Simulation summary

With r2SCAN+U, we obtain for LiPu4O12 (P-1) a nearest neighbours (Pu–O) of 1.85 Å and a nearest neighbours (Li–O) of 1.98 Å.
Calculations on CoNiGe2 (Pmc21) with r2SCAN yield an electrons per atom (filled shells, Co 3d) of 8.0, a band centre from the Fermi level (filled shells, Co 3d) of -1.87 eV, an electrons per atom (filled shells, Ni 3d) of 8.9, a band centre from the Fermi level (filled shells, Ni 3d) of -2.40 eV, an electrons per atom (filled shells, Ge 4s) of 1.5 and a band centre from the Fermi level (filled shells, Ge 4s) of -9.02 eV.
Calculations on Fr2NiP2 (Cmcm) with r2SCAN+rVV10 yield a nearest neighbours (P–P) of 2.17 Å, a nearest neighbours (Ni–P) of 2.24 Å, a nearest neighbours (Fr–Ni) of 3.47 Å and a nearest neighbours (Fr–P) of 3.57 Å.
Calculations on AuIn3Sn2S8 (R3m) with r2SCAN yield a volume of 24 Å³/atom.